First-principles data

organosilicate glass (SiCOH) with two methyl groups to three Si (modelled as Si27C18O45H54), reaction Si-O + HCl → Si-Cl + H-O of one molecule with one Si-O bond, at one 1.62 Å bond picked as typical, with the attacked Si bonded to 4 O, and the leaving O to 2 Si at an angle of 145° to the bond, with the molecule beside it, before it reacts by r2SCAN+rVV10 (remark: the glass is a bond-switching model) => r(Si_attacked–O_leaving) 1.61 angstrom, Si(attacked)–Cl(molecule) distance 4.02 angstrom, distance of the transferred hydrogen atom from the molecule's chlorine atom 1.30 angstrom, distance between the leaving-group oxygen and the transferring hydrogen 3.60 angstrom